Calculated properties

Compound; System; Method; Remark; ⁶⁷Zn quadrupole coupling C_Q (eQV_zz/h) [MHz]; EFG asymmetry parameter η
amorphous InGaZnO4; "Zn atom (bonded to 4 O; 2.40 Å from the defect) at interstitial H (charge -1; as a hydroxyl; nearest metals Zn at 2.4 Å, Zn at 2.4 Å, Zn at 2.5 Å, In at 2.7 Å and Ga at 2.8 Å)"; DFT (r2SCAN); "such values missed their lab check; a learned potential made the glass; metals trap two of the electrons, and in HSE06 such forms are almost never as stable as charge +1; includes a lasting rearrangement of the glass"; -28.7; 0.54